Na2SeS [P63mc], +1.6% biaxial strain in the (10-10) plane | LMBJ | harmonic mean of the directional hole effective masses: 1.423 m_e
RbClF [I4/mmm, No. 139] | TPSS (remark: doubtful) | harmonic mean of the directional hole effective masses: 4.289 m_e
BI3 [P63/m, No. 176], at 8 gigapascals | rev-vdW-DF2 | harmonic mean of the directional hole effective masses: 0.513 m_e
O3-NaCoO2 [R-3m], -0.5% uniaxial strain along [1-100] | GLLB-SC (remark: doubtful) | harmonic mean of the directional hole effective masses: 3.889 m_e
LaScAl2O6 [P4/mmm, No. 123] | r2SCAN | harmonic mean of the directional hole effective masses: 0.861 m_e
Sr4ZnCdSn4O2S12 [P-4, No. 81], cell parameters taken from Sr4ZnCdGe4O2S12 | HSE06 (remark: doubtful) | harmonic mean of the directional hole effective masses: 0.632 m_e
Ba9Te2SeC9 [P-62m, No. 189] | PBEsol | harmonic mean of the directional hole effective masses: 1.471 m_e
CaZrTi2O7 [C2, No. 5] | optB86b-vdW | harmonic mean of the directional hole effective masses: 2.141 m_e
Cs4TaNb3N8 [P-4, No. 81] | r2SCAN | harmonic mean of the directional hole effective masses: 0.642 m_e | median optical transition energy: 4.936 eV
BaGe3Te4 [Pm], +1.5% biaxial strain in the (100) plane, other dimensions held | PBEsol (remark: doubtful: it relaxed to a cell whose proportions differ from the given one's by over 8%) | harmonic mean of the directional hole effective masses: 0.170 m_e | E_strain: 3.367 meV per atom | average in-plane normal stress (+ tensile, − compressive): 1.178 GPa
TaNiGa [F-43m, No. 216] | LDA (remark: doubtful: the gap is so narrow that the bands may be inverted) | harmonic mean of the directional hole effective masses: 0.171 m_e
C28H12F4N4O2S2 [P-1, No. 2], at 1 gigapascals | PBEsol+D3 (remark: doubtful: the gap is so narrow that the bands may be inverted) | harmonic mean of the directional hole effective masses: 1.558 m_e
BaCu2O2 [I41/amd, No. 141] | r2SCAN | harmonic mean of the directional hole effective masses: 0.960 m_e
Ag3VTe4 [P-43m] | r2SCAN+SOC | harmonic mean of the directional hole effective masses: 0.452 m_e
alpha-Si3N4, [0001]–[11-20] shear strain: +3.6% | r2SCAN (remark: doubtful) | harmonic mean of the directional hole effective masses: 1.366 m_e
Al2O3 [C2/m] | PBEsol | harmonic mean of the directional hole effective masses: 1.378 m_e
SrLa2TiO6 [R-3, No. 148], cell parameters taken from SrLa2SnO6 | PBEsol | harmonic mean of the directional hole effective masses: 1.631 m_e | G_H: 47.48 GPa | VRH-averaged elastic modulus E: 116.9 GPa | second-order elastic constant C11: 172.5 GPa | second-order elastic constant C12: 59.18 GPa
Sr3TiSiO7 [I4mm, No. 107] | r2SCAN+rVV10 (remark: doubtful) | harmonic mean of the directional hole effective masses: 5.188 m_e
HfTi2SnS8 [P3m1], at 1 GPa | SCAN+rVV10 | harmonic mean of the directional hole effective masses: 0.272 m_e
W4SeTe7 [Pm], +2.4% uniaxial strain along [100] | r2SCAN+rVV10 | harmonic mean of the directional hole effective masses: 1.138 m_e | E_strain: 5.811 meV per atom | uniaxial stress σ (positive in tension): 3.058 GPa
Ca6W2N6O [R-3, No. 148], at 3 gigapascals | r2SCAN | harmonic mean of the directional hole effective masses: 0.954 m_e | median optical transition energy: 5.622 eV
Cu4CdHgBr8 [Amm2, No. 38] | PBEsol (remark: doubtful: the gap is so narrow that the bands may be inverted) | harmonic mean of the directional hole effective masses: 0.412 m_e
Ge3SeTe2 [P3m1] | vdW-DF-C09 (remark: doubtful) | harmonic mean of the directional hole effective masses: 0.097 m_e
Y2ScBiS6 [C2/m, No. 12] | WC (remark: doubtful) | harmonic mean of the directional hole effective masses: 1.557 m_e